Computed values

Crystal, Space group, Method, Result
Cs₂AuICl₆, I4/mmm, r²SCAN+rVV10 shifted to the HSE06 gap, refractive index at long wavelengths 3.37; electronic permittivity 11.4; birefringence at long wavelengths 1.994; birefringence at 589 nm 0.374; onset of direct absorption at 1 per μm 0.83 eV; calculated onset above band gap 0.10 eV
Ac₂Mn₂O₃Se₂, I4/mmm, r²SCAN shifted to the HSE06 gap, refractive index at long wavelengths 2.30; electronic permittivity 5.28; refractive index at 589 nm 2.39; birefringence at long wavelengths 0.065; birefringence at 589 nm 0.086; Abbe number 18
MgCd₃(CO₃)₄, R-3, r²SCAN shifted to the HSE06 gap, refractive index at long wavelengths 1.72; electronic permittivity 2.97; refractive index at 589 nm 1.74; birefringence at long wavelengths 0.190; birefringence at 589 nm 0.201; Abbe number 56
AgCd₂GaS₄, I-42m, r²SCAN shifted to the HSE06 gap, refractive index at long wavelengths 2.35; electronic permittivity 5.50; refractive index at 589 nm 2.56; birefringence at long wavelengths 0.030; birefringence at 589 nm 0.056; onset of direct absorption at 1 per μm 2.22 eV